Simulation summary

A neutral Al monovacancy (VAl) (next to 4 Cu) in Pt$_{3}$Cu$_{2}$Al$_{10}$ in I4/mmm (30-atom cell) was studied in DFT-r2SCAN, where its electronic DOS in a window of about ±0.4 eV centered on the Fermi energy equals 0.373 states/eV per atom. Within DFT-HSE06, Ca3Pt2Ni7 in R-3m is found to have an electronic DOS in a window of about ±0.4 eV centered on the Fermi energy of 0.312 states/eV per atom, a spin polarization near the Fermi level of -20.90 % and a largest local spin magnetic moment μ$_{spin}$ of 0.673 μ_B.